{"formula": "Fe₂PtNi(010) slab", "sg": "C2/m, monoclinic", "case": "t_film = 8.0 Å", "xc": "DFT (PBE)", "DOS near EF (about ±0.2 eV) [states/eV per atom]": 0.964, "spin polarisation in the vicinity of the Fermi level [%]": -68.17, "max. atomic spin moment ms [Bohr magnetons]": 3.017}
{"formula": "La2CCl", "sg": "R-3m", "case": "(11-20) surface, 7.6 Å film", "xc": "DFT (PBE)", "DOS near EF (about ±0.2 eV) [states/eV per atom]": 0.710}
{"formula": "CoNiSi₂", "sg": "Pmn2₁, orthorhombic", "xc": "DFT-LDA", "DOS near EF (about ±0.2 eV) [states/eV per atom]": 0.305}
{"formula": "Sc₂Al", "case": "(112̄0) surface slab, ~7 Å thick, outermost Sc replaced by Mg", "xc": "DFT (PBE)", "DOS near EF (about ±0.2 eV) [states/eV per atom]": 1.147}
{"formula": "Ta₂NbC₃", "sg": "Immm, orthorhombic", "xc": "DFT (PBE)", "DOS near EF (about ±0.2 eV) [states/eV per atom]": 0.314}
{"formula": "FeB-type HfSi(100) slab", "case": "t_film = 13.6 Å", "xc": "DFT-LDA", "DOS near EF (about ±0.2 eV) [states/eV per atom]": 0.508}
{"formula": "L12 HfRh₃(111) slab", "case": "t_film = 9.1 Å", "xc": "DFT (PBE)", "DOS near EF (about ±0.2 eV) [states/eV per atom]": 1.035}
{"formula": "NiCuAl(100) slab", "sg": "Imm2, orthorhombic", "case": "t_film = 6.8 Å", "xc": "DFT-LDA", "DOS near EF (about ±0.2 eV) [states/eV per atom]": 0.576}
{"formula": "ordered WGe₀.₅Si₁.₅(010) slab", "sg": "Amm2, orthorhombic", "case": "t_film = 9.2 Å", "xc": "DFT (PBEsol)", "remark": "doubtful", "DOS near EF (about ±0.2 eV) [states/eV per atom]": 0.507}
{"formula": "rock-salt TiN", "sg": "Fm-3m", "xc": "WC", "DOS near EF (about ±0.2 eV) [states/eV per atom]": 0.406, "average band velocity magnitude at EF [10⁵ m/s]": 7.261}
{"formula": "IrNiGe₂(100) slab", "sg": "Pmn2₁, orthorhombic", "case": "t_film = 3.6 Å", "xc": "DFT (PBE)", "DOS near EF (about ±0.2 eV) [states/eV per atom]": 0.735}
{"formula": "C54 TiGe₂(001) slab", "case": "t_film = 13.2 Å", "xc": "DFT (PBE)", "DOS near EF (about ±0.2 eV) [states/eV per atom]": 0.719}
{"formula": "Ti(111) slab", "sg": "Fm3̄m, cubic", "case": "t_film = 14.2 Å", "xc": "DFT (PBE)", "DOS near EF (about ±0.2 eV) [states/eV per atom]": 1.885}
{"formula": "NaCl-type LuBi", "xc": "rSCAN", "DOS near EF (about ±0.2 eV) [states/eV per atom]": 0.117}
{"formula": "MgZr", "sg": "R-3m", "case": "(11-20) surface, 6.1 Å film", "xc": "optB88-vdW", "DOS near EF (about ±0.2 eV) [states/eV per atom]": 1.153}
{"formula": "B1 YSb(001) slab", "case": "t_film = 12.2 Å", "xc": "DFT (PBE)", "DOS near EF (about ±0.2 eV) [states/eV per atom]": 0.127}
{"formula": "TiMo", "case": "(010) surface slab, ~12 Å slab cut parallel to the {110} planes of the cubic parent structure", "xc": "DFT-LDA", "DOS near EF (about ±0.2 eV) [states/eV per atom]": 1.238}
{"formula": "TiSi₂", "case": "(010) surface slab, ~10 Å thick, outermost Si replaced by Ge", "xc": "DFT (PBEsol)", "DOS near EF (about ±0.2 eV) [states/eV per atom]": 0.523}
{"formula": "Fe₃Al(110) slab", "sg": "Fm3̄m, cubic", "case": "t_film = 4.0 Å", "xc": "DFT-LDA", "DOS near EF (about ±0.2 eV) [states/eV per atom]": 0.890, "spin polarisation in the vicinity of the Fermi level [%]": -13.48, "max. atomic spin moment ms [Bohr magnetons]": 2.292}
{"formula": "CuInO₂(112̄0) slab", "sg": "R3m, rhombohedral", "case": "t_film = 5.1 Å", "xc": "r2SCAN meta-GGA", "DOS near EF (about ±0.2 eV) [states/eV per atom]": 0.372}
{"formula": "T′-La2CuO4", "sg": "I4/mmm", "case": "(100) surface, 4.0 Å film", "xc": "DFT (PBE)", "DOS near EF (about ±0.2 eV) [states/eV per atom]": 0.231}
{"formula": "HfTiGe2", "sg": "Amm2", "case": "(010) surface, 5.7 Å film", "xc": "MS2", "DOS near EF (about ±0.2 eV) [states/eV per atom]": 0.803}
{"formula": "Ni₂Cu₃(101̄1) slab", "sg": "R3̄m, rhombohedral", "case": "t_film = 4.4 Å", "xc": "DFT (PBE)", "DOS near EF (about ±0.2 eV) [states/eV per atom]": 0.963, "spin polarisation in the vicinity of the Fermi level [%]": -56.86, "max. atomic spin moment ms [Bohr magnetons]": 0.561}
{"formula": "hcp Ag(112̄0) slab", "case": "t_film = 8.6 Å", "xc": "SCC-DFTB (tight binding)", "DOS near EF (about ±0.2 eV) [states/eV per atom]": 0.262}
{"formula": "ThCoSi3", "sg": "I4mm", "case": "(100) surface, 8.3 Å film", "xc": "DFT (PBEsol)", "DOS near EF (about ±0.2 eV) [states/eV per atom]": 0.382}
{"formula": "La₂HgPbSi₂", "sg": "Imm2, orthorhombic", "xc": "rev-vdW-DF2", "DOS near EF (about ±0.2 eV) [states/eV per atom]": 0.390}
{"formula": "fcc Pd(001) slab", "case": "t_film = 5.8 Å", "xc": "DFT (PBEsol)", "DOS near EF (about ±0.2 eV) [states/eV per atom]": 2.236}
{"formula": "fluorite-type NiSi₂", "xc": "DFT-LDA", "DOS near EF (about ±0.2 eV) [states/eV per atom]": 0.305, "average band velocity magnitude at EF [10⁵ m/s]": 6.975}
{"formula": "HfC", "case": "(001) surface slab, ~12 Å thick, outermost Hf replaced by Nb", "xc": "DFT (PBEsol)", "DOS near EF (about ±0.2 eV) [states/eV per atom]": 0.171}
{"formula": "FeSb₂(010) slab", "sg": "Pnnm, orthorhombic", "case": "t_film = 9.6 Å", "xc": "DFT (PBE)", "remark": "doubtful", "DOS near EF (about ±0.2 eV) [states/eV per atom]": 0.789}
{"formula": "Ge3Sn", "sg": "P3m1", "xc": "r2SCAN meta-GGA", "DOS near EF (about ±0.2 eV) [states/eV per atom]": 0.046}
{"formula": "PtSeTe", "sg": "P3m1", "case": "sheet, 4 layers", "xc": "DFT-LDA", "DOS near EF (about ±0.2 eV) [states/eV per atom]": 0.318}